## the gas-phase protolysis Ga(CH3O)2(CH3) + CH3OH → Ga(CH3O)3 + CH4
transition-state theory with Eckart tunneling on r²SCAN-D4//ωB97X-D3(BJ) results
remark: the same calculation in ωB97M-V missed its lab check on rates
log10 of the rate constant in cm³ molecule⁻¹ s⁻¹ (100 °C, high-pressure limit): -21.0
log10 of the rate constant in cm³ molecule⁻¹ s⁻¹ (200 °C, high-pressure limit): -19.8
log10 of the rate constant in cm³ molecule⁻¹ s⁻¹ (300 °C, high-pressure limit): -18.9
log10 of the rate constant in cm³ molecule⁻¹ s⁻¹ (400 °C, high-pressure limit): -18.2

## the gas-phase insertion NiCl2 + SiF2 → Ni(SiClF2)Cl
transition-state theory with Eckart tunneling on r²SCAN-D4//ωB97X-D3(BJ) results
remark: the same calculation in ωB97M-V missed its lab check on rates; in ωB97M-V at 300 °C it's limited by collisions, so only an upper bound; needs a change of spin, so may be far slower; overstated, as the saddle lies below the reactants; may be far slower at low pressure
log10 of the rate constant in cm³ molecule⁻¹ s⁻¹ (100 °C, triplet path, high-pressure limit): -9.5
log10 of the rate constant in cm³ molecule⁻¹ s⁻¹ (200 °C, triplet path, high-pressure limit): -9.4
log10 of the rate constant in cm³ molecule⁻¹ s⁻¹ (300 °C, triplet path, high-pressure limit): -9.4
log10 of the rate constant in cm³ molecule⁻¹ s⁻¹ (400 °C, triplet path, high-pressure limit): -9.3

## the gas-phase ligand exchange BBr(CH2CH3)2 + Zn(C2H5)2 → B(CH2CH3)3 + Zn(C2H5)Br
transition-state theory with Eckart tunneling on ωB97M-V//ωB97X-D3(BJ) results
remark: not checked against measurements; overstated, as the saddle lies below the reactants
log10 of the rate constant in cm³ molecule⁻¹ s⁻¹ (100 °C, high-pressure limit): -16.7
log10 of the rate constant in cm³ molecule⁻¹ s⁻¹ (200 °C, high-pressure limit): -16.6
log10 of the rate constant in cm³ molecule⁻¹ s⁻¹ (300 °C, high-pressure limit): -16.5
log10 of the rate constant in cm³ molecule⁻¹ s⁻¹ (400 °C, high-pressure limit): -16.5